Simulation summary

MnFeW2P4 (P-3m1), 1 + 1 superlattice by WC (remark: doubtful: it includes the strain energy of another functional's geometry) → formation energy from the elements -0.5 eV per atom
A-type Lu2O3 (P-3m1) by r2SCAN → formation energy from the elements -3.8 eV per atom [measured: Lu2O3 (Ia-3): formation enthalpy -452.8 kcal/mol (298 K, combustion calorimetry)]
Nb2Ni3 (P4/nmm) by r2SCAN → formation energy from the elements -0.2 eV per atom
Zr3AlC (Pm-3m) by LDA (remark: doubtful: it includes the strain energy of another functional's geometry) → formation energy from the elements -0.6 eV per atom
1T-GeS2 (P-3m1) by LDA → formation energy from the elements -0.4 eV per atom [measured: GeS2 (phase not stated): formation enthalpy -125.4 kJ/mol (298 K)]
YLuBiO2 (Cmmm), 1 + 1 superlattice by HSE06 (remark: doubtful: it includes the strain energy of another functional's geometry) → formation energy from the elements -2.8 eV per atom
PtRhIn4 (Pmmn), (2,2) superlattice by MACE-MPA-0 (machine-learned potential) → formation energy from the elements -0.4 eV per atom
Nb2SeS (Pmm2), (1,1) superlattice by PET-OMat-S (machine-learned potential) → formation energy from the elements -0.7 eV per atom
CeS2 (Fm-3m) by r2SCAN → formation energy from the elements -2.0 eV per atom [measured: CeS2 (phase not stated): formation enthalpy -146.3 kcal/mol, or -2.115 eV/atom (298 K)]
BaSe2Te (P-42_1m) by PBEsol → formation energy from the elements -1.1 eV per atom
NbMoN2 (P6_3/mmc) by HSE06 (remark: doubtful: it includes the strain energy of another functional's geometry) → formation energy from the elements -0.9 eV per atom
NbIr3 (P63/mmc) by rSCAN (remark: doubtful: it includes the strain energy of another functional's geometry) → formation energy from the elements -0.6 eV per atom
CdHgRu4P2 (Amm2), 1 + 1 superlattice by PET-OMat-S (machine-learned potential) → formation energy from the elements -0.2 eV per atom
Sc6Ru4FeCo (Pmma), 2 + 2 superlattice by r2SCAN (remark: doubtful) → formation energy from the elements -0.4 eV per atom
LuSe (P63/mmc) by PBEsol → formation energy from the elements -1.6 eV per atom
CoGe2 (I4/mcm) by SevenNet-l3i5 (machine-learned potential) → formation energy from the elements -0.2 eV per atom